{"formula": "CuAsSe", "sg": "P-3m1", "xc": "PET-MAD-S 1.6 (machine-learned potential)", "energy of formation [eV per atom]": -0.11}
{"formula": "CsAlSe3", "sg": "No. 9", "xc": "LAK", "remark": "doubtful: it includes the strain energy of another functional's geometry", "energy of formation [eV per atom]": -1.07}
{"formula": "NiPtBr6", "sg": "No. 148", "xc": "LAK", "remark": "not the ground state; doubtful: it includes the strain energy of another functional's geometry", "energy of formation [eV per atom]": -0.63}
{"formula": "InAlGaP2Sb", "sg": "Cm", "xc": "PBEsol", "energy of formation [eV per atom]": -0.19}
{"formula": "ordered Nb2CSe0.5S0.5Te", "sg": "No. 8", "xc": "rev-vdW-DF2", "remark": "doubtful: it includes the strain energy of another functional's geometry", "energy of formation [eV per atom]": -0.77}
{"formula": "TaW4Ti", "sg": "No. 35", "xc": "SCAN", "remark": "doubtful: it includes the strain energy of another functional's geometry", "energy of formation [eV per atom]": 0.02}
{"formula": "TiTa5C3", "sg": "No. 146", "xc": "r2SCAN+SOC", "energy of formation [eV per atom]": -0.75}
{"formula": "Na2HgSiS3Se", "sg": "No. 8", "xc": "r²SCAN", "energy of formation [eV per atom]": -0.89}